DFT results

formula & space group & case & method & remark & result \\
\hline
a-Ga-Zn-O (cation ratio Ga:Zn = 2:1) & - & Ga atom (bonded to 4 O; 2.54 Å from the defect) at interstitial H (charge -1; as H on metal; nearest metals Ga at 1.6 Å, Ga at 2.5 Å, Zn at 2.6 Å, Ga at 2.9 Å and Ga at 3.1 Å) & r2SCAN & not checked against measurements; a learned potential made the glass; usually not the lowest form at this charge; without the cell's charged background, about 0.2 eV higher per unit of positive charge; with the core hole its sign may differ & initial-state Ga 1s binding energy relative to the average for gallium in the defect-free film -0.27 eV; initial-state Ga 1s core-level shift (CLS) from the same atom's binding energy in the pristine structure -0.05 eV \\
single Ne atom on a pristine freestanding 1H-MoTe2 monolayer & - & transition-state structure for through-plane transport & HSE06-D3(BJ) on r2SCAN+rVV10 geometries & - & theoretical zone-center energy gap in a periodic sheet of 63 atoms 1.16 eV \\
a-In-Zn-O (cation ratio In:Zn = 5:1) & - & In atom (bonded to 5 O; to 4 O without the defect; 2.85 Å from the defect) at an O vacancy (charge +2; the missing O was bonded to 4 In; nearest metals In at 2.3 Å, In at 2.7 Å, In at 2.7 Å, In at 2.9 Å and In at 3.5 Å) & HSE06 on r2SCAN geometries & such values missed their lab check, which had only other elements; a learned potential made the glass; includes a lasting rearrangement of the glass; the sign means little, as η is near 1 & ¹¹⁵In quadrupolar coupling constant C_Q -228 MHz \\
alpha-Al2O3 & R-3c & Na on Al's site, charge +1, spin 3/2, about C3 symmetry, nucleus: Na with 6 O at 2.12 to 2.23 Å, part of the defect, 2.12 Å from the atom with the most spin & r2SCAN on HSE06 geometries & the ground state is unsure & ²³Na nuclear quadrupole coupling constant 1.89 MHz; net unpaired spin inside the atomic Voronoi polyhedron 0.035 electrons \\